Simulation summary

ωB97M-V/SMD//B3LYP-D4 run on third TS of HF₂⁻-induced Si–N bond scission in aqueous Si(NH₂)₂F-NHSiH₃ (a molecular model of silicon nitride), 4 further explicit waters, etchant at 1 mol/L, associative path; at this point: Si-F forms finished: Si-N Wiberg bond order (bond to the leaving group) = 0.69, intrinsic atomic orbital charge on the central Si = 1.83 e, intrinsic atomic orbital charge on the leaving N = -1.20 e, Si-F Wiberg bond order (forming bond) = 0.18
rev-vdW-DF2 with HSE06 band edges run on wurtzite CdS, Fe(Cd), chemical potentials referenced to the elemental phases (remark: not checked against measurements) finished: formation energy with Fermi level in mid gap = 0.94 eV, most stable charge with Fermi level in mid gap = 1 e
PBE0-D3(BJ)//ωB97X-D3(BJ) run on the gas-phase dissociation C2F5CH2OH → CF3CF2CH2O + H, parent molecule: 2,2,3,3,3-pentafluoro-1-propanol (remark: not checked against measurements) finished: bond dissociation energy at 0 K = 4.31 eV
PBE0-D3(BJ)//ωB97X-D3(BJ) run on gas-phase dissociative electron attachment e⁻ + Ru(allyl)Br → RuBr + allyl⁻ (remark: not checked against measurements) finished: thermochemical threshold energy at 0 K = 2.64 eV